When triclinic Cd₂Sn₂HgTe₅ in P1̄, No. 2 (ordered, space group P1̄, 56% unlike pairs) is calculated with PET-OMAD-S (machine-learned potential), the Hill shear modulus is 19.13 GPa, the Hill-averaged Young's modulus is 50.94 GPa, the highest Gamma-point phonon wavenumber of the calculated cell is 129.4 1/cm, the ΔE vs. C2/m order is 0.250 meV per atom, the Poisson's ratio (Voigt–Reuss–Hill average) is 0.331 and the polycrystalline longitudinal elastic wave velocity vl is 3.154 km/s.